DFT results

| compound | case | method | remark | energy of the heaped or upright form less the flat-lying form [eV] |
|---|---|---|---|---|
| Rh_6 cluster on the clean TiN(100) surface | unreacted with the surface | PBEsol | the same calculation in r2SCAN+rVV10 missed its lab check; a larger cell may hold a lower, longer shape | -0.86 |
| a 2-atom Ni cluster on hydroxylated α-Al2O3(0001), with 15.3 bridging OH per nm² | unreacted with the surface | PBEsol | the same calculation in r2SCAN+rVV10 missed its lab check; may include a change of the surface itself | -0.45 |
| 3-atom Sn cluster supported on α-cristobalite SiO2(101) with a single-silanol density of 4.9 nm⁻² | unreacted with the surface | rev-vdW-DF2 | the same calculation in r2SCAN+rVV10 missed its lab check; may include a change of the surface itself; the flat form isn't level | 0.07 |
| a 2-atom Sb cluster on Si(111), with one H on each top Si atom | unreacted with the surface | HSE06+D3(BJ)//r2SCAN+rVV10 | the same calculation in r2SCAN+rVV10 missed its lab check; rests on an intact structure that is metastable against reacting with the surface | 0.07 |
| 5-atom gold nucleus on the surface of monolayer MoS2 | unreacted with the surface | PBEsol | the same calculation in r2SCAN+rVV10 missed its lab check; the flat form isn't level | -0.33 |